DFT results

When the band of the torsion of OH bonded to Si (one mode per cell) at the reacting site before the step O-Mo(NMe2)3* → O-MoH(NMe2)2* + MeN=CH2 (earlier: Mo(NMe2)4 binds at O-H and loses NMe2 as HNMe2) on OH-terminated α-cristobalite SiO2(101) with 4.9 single Si-OH groups per nm² (in-plane cell area of 1.6 nm²) is calculated with rev-vdW-DF2 (remark: not checked against measurements), the IIR per cell (E ⊥ surface) is 5.7 km/mol.